DFT results

Compound, Symmetry, Case, Functional, Strain-induced change in total energy [meV atom⁻¹], "Average in-plane normal stress (+ tensile, − compressive) [GPa]"
Nb4AsP3, Cm, +3% biaxial strain in the (001) plane, DFT (LDA), 26.42, 8.825